Computed values

With optB88-vdW, we obtain for Nb4W5Ta [P4/mmm] a calculated band gap Eg of 0.00 eV.